Computed values

Sc2WN4 (space group P21/c) was studied in r²SCAN, where its volume equals 11.1 Å³ per atom.
Ba2BiGaO5 (space group Pbcm) was studied in r²SCAN+U, where its density equals 7.21 g/cm³.
Within r²SCAN, Ti (space group Ibam, #72) (spin polarisation off) is found to have a density of 4.60 g/cm³, a cohesive energy of 4.68 eV/atom and a states at Fermi level of 0.996 per eV per atom. Measurements on Ti (P63/mmc) find a cohesive energy of 473 kJ/mol (298 K). Measurements on Ti (phase not stated) find a density of 4.51 g/cm³ (one of several solid forms).
V2Mn2C (space group P4/mmm) was studied in r²SCAN, where its largest atomic moment equals 2.42 μB, its magnetisation equals 0.55 T and its size of the spin polarisation at Fermi level equals 0.00 %.
CoRu3 (space group P-6m2, #187) was studied in r²SCAN, where its formation energy equals 0.07 eV per atom.
La2Ge2VN5 (space group P-1) was studied in r²SCAN, where its largest atomic moment equals 1.20 μB, its magnetisation equals 0.00 T and its lead of parallel spins over the best other order equals -48 meV per magnetic atom.
Cr2Cu5Ga3 (space group P21/m, #11) was studied in r²SCAN, where its magnetic moment equals 0.00 μB per atom.
Within r²SCAN+U, Mg4Ni2GeO8 (space group I4/mmm, #139) is found to have a shear modulus of 110 GPa and a Young's modulus of 269 GPa.